First-principles data

compound	symmetry	case	functional	ΔHf [eV per atom]	experimental value
AgIO₃	P2₁2₁2₁, orthorhombic	-	r²SCAN	-0.29	AgIO3 (Pca21): formation enthalpy = -171.1 kJ/mol, or -0.3547 eV/atom (298 K)
terlinguaite (Hg₂OCl)	-	-	r²SCAN+rVV10	-0.60	-
LiReO₃	R3c, rhombohedral	-	r²SCAN+rVV10	-1.90	-
BaSrCl₄	Pmc2₁, orthorhombic	-	r²SCAN+rVV10	-2.98	-
CH₃SCl₅	P1̄, triclinic	-	r²SCAN+D4	-0.35	-
Li₂MoNF₅	P1, triclinic	-	r²SCAN	-2.57	-
SrPbZr₂S₆	Pmc2₁, orthorhombic	-	r²SCAN	-1.70	-
KPdS₂	C2/m, monoclinic	-	r²SCAN+rVV10	-0.80	-
LuMnAl	P4₁22, tetragonal	-	r²SCAN	-0.39	-
Mg3Pd4Pt2Cu3	P-4m2	no spin	r²SCAN	-0.50	-
K₄InBr₅	I4/m, tetragonal	-	HSEsol	-1.64	-
Na₄Ga₃As₃O₂	P3m1, trigonal	treated as non-magnetic	r²SCAN	-1.01	-
PbO	I4/mmm, tetragonal	-	rev-vdW-DF2	-1.14	PbO (litharge, P4/nmm): formation enthalpy = -51.5 kcal/mol (298 K)
CaIr₃Si₂	P6/mmm, hexagonal	-	r²SCAN	-0.84	-
NiTe₂	Pa3̄, cubic	-	r²SCAN	-0.16	NiTe2 (P-3m1): formation enthalpy = -21 kcal/mol (298 K)
LaRh₂Si₂	I4/mmm, tetragonal	-	r²SCAN	-1.13	-
BeZrN2	Cm	-	GGA-PBE	-1.18	-
dolomite-type BaTi(BO₃)₂	R3̄, rhombohedral	-	r²SCANh	-3.08	-
MnPt₃Si	P4/nmm, tetragonal	-	GGA-PBE	-0.60	-
RbKPdO₂	Imm2, orthorhombic	-	r²SCAN+rVV10	-1.19	-
CeOs3B2	P6/mmm	-	GGA-PBE	-0.36	-
Cs₅K₂Pb₈	R3̄m, rhombohedral	-	r²SCAN	-0.34	-
CrNbO₄	Cmcm, orthorhombic	-	r²SCAN+U	-2.73	-
Cu₃PSe₂S₂	Pmn2₁, orthorhombic	-	r²SCANh	-0.32	-
GeSbI2	P3m1	-	r²SCAN	-0.22	-
Tl₂PbTe₂	R3̄m, rhombohedral	-	r²SCAN+rVV10	-0.39	-
CuNiF₅	C2, monoclinic	-	r²SCAN+U	-1.88	-
ZrW₈Al	P4/m, tetragonal	-	GGA-PBE	0.05	-
La₃Pt₄Ge₄	Immm, orthorhombic	-	r²SCAN	-1.10	-
Ni₁₂GeSi₆	R3̄m, rhombohedral	-	GGA-PBE	-0.32	-
Nb3S5	P1	-	GGA-PBE	-1.16	-
CaVSiO₅	P2₁/c, monoclinic	-	r²SCAN	-3.06	-